First-principles data

Crystal & Symmetry & Case & Theory & Remark & Result \\
\hline
RhAl & Pm-3m & Ti migration by the vacancy mechanism, on Rh's site, paired with a vacancy of Rh, rich limits set by the pure elements or spontaneous vacancies, ignoring other compounds & RPBE on r²SCAN geometries & the same calculation in r2SCAN missed its lab check; an upper bound; diffusion in real samples may be far faster & activation energy of diffusion with equilibrium vacancies, Rh-rich 4.72 eV; activation energy of diffusion with equilibrium vacancies, Al-rich 3.13 eV \\
AlRu & Pm-3m & iridium diffusion by exchange with a vacancy, on Al's site, paired with a vacancy of Al, rich limits set by the pure elements or spontaneous vacancies, ignoring other compounds & optB86b-vdW on r²SCAN geometries & the same calculation in r2SCAN missed its lab check; an upper bound; the vacancy wasn't relaxed in its final electronic state; diffusion in real samples may be far faster & activation energy of diffusion with equilibrium vacancies, Ru-rich 5.26 eV; activation energy of diffusion with equilibrium vacancies, Al-rich 6.52 eV \\
Ru & P6_3/mmc & beryllium diffusion by exchange with a vacancy, on Ru's site, paired with a vacancy of Ru & optB86b-vdW on r²SCAN geometries & the same calculation in r2SCAN missed its lab check on differences between solutes & diffusion activation energy at the equilibrium vacancy concentration 4.33 eV; activation energy of diffusion at a fixed vacancy concentration 1.40 eV \\
RhSi & Pnma & cadmium diffusion by exchange with a vacancy, on Si's site, paired with a vacancy of Si, axes b < a < c, rich limits set by the pure elements or spontaneous vacancies, ignoring other compounds & optB86b-vdW on r²SCAN geometries & the same calculation in r2SCAN missed its lab check; diffusion in real samples may be far faster & activation energy of diffusion with equilibrium vacancies, Rh-rich 2.18 eV; activation energy of diffusion with equilibrium vacancies, Si-rich 3.75 eV \\